BLYP run on MnZnGa4O8 (F-43m) (remark: doubtful: it includes the strain energy of another functional's geometry) finished: ΔH_f = -1.85 eV/atom
BLYP run on MgLa2GeO6 (R-3), In substituting for Ge, 1 in 4 (remark: doubtful: it includes the strain energy of another functional's geometry) finished: substitution energy E_sub = 2.47 eV
DFT (r2SCAN) run on GdFe2B2 (1 0 0) surface (I4/mmm, #139), 7.2 Å thin film finished: surface energy γ = 2.11 J/m²
DFT (r2SCAN) run on MoRu4Co3 (Cmm2, #35), neutral vacant Co site (site 2 of 2), 32-atom supercell finished: mean density of states in a window of roughly ±0.4 eV centred on E_F = 1.052 states/eV per atom, near-E_F spin polarization = -11.94 %, net magnetic moment of the simulation cell (spin only) = 15.68 μ_B, maximum spin magnetic moment on a single atom = 1.630 μ_B
SevenNet-l3i5 (machine-learned potential) run on Rh3Cu3Ni2 (Amm2, #38) finished: bulk modulus B_0 = 186 GPa
PET-OMAD-S (machine-learned potential) run on ordered Mg1.5Zn1.5Ga (Cmcm, #63) finished: mean atomic volume = 17.8 Å³/atom
r²SCANh run on BaPbHf2O6 (Amm2) finished: calculated largest eigenvalue gap in the neighborhood of the Fermi level = 4.986 eV, calculated electronic gap between occupied and empty levels = 4.986 eV
DFT (r2SCAN) run on InFeB2O6 (R-3, #148), Pb replacing In, on 1 of 4 sublattice sites (remark: not the ground state) finished: substitution energy E_sub = 2.57 eV
hybrid DFT (HSE06) run on Hf2Au8Zn (0 0 1) surface (Immm, #71), 6.3 Å thin film (remark: doubtful) finished: work function = 4.40 eV
optB86b-vdW run on MoBr2Cl2 (C2/m, #12) (remark: doubtful: it includes the strain energy of another functional's geometry) finished: ΔH_f = -0.98 eV/atom
r²SCAN+rVV10 run on Ag2Mo2O7 (P-1), Hg substituting for Ag (5-fold site), 1 in 8 (remark: doubtful: it includes the strain energy of another functional's geometry) finished: substitution energy E_sub = 0.74 eV
DFT (PBEsol) run on SrMgPdGe2 (I-4m2), (100) surface, 8.6 Å film (remark: doubtful) finished: mean density of states in a window of roughly ±0.2 eV centred on E_F = 0.475 states/eV per atom
SCAN+rVV10 run on VCuAl (1 0 0) surface (P4/nmm, #129), 7.6 Å thin film (remark: doubtful: it includes the strain energy of another functional's geometry) finished: surface energy γ = 2.40 J/m²
PET-OMAD-S (machine-learned potential) run on Ga7N3Sb4 (R3, #146) finished: ΔH_f = -0.04 eV/atom
r²SCAN+rVV10 run on ZrNiCuAl (F-43m) finished: ΔH_f = -0.52 eV/atom
DFT (r2SCAN) run on CdBiS2Cl (C2/m), (010) surface, 7.9 Å film finished: ionization potential = 6.39 eV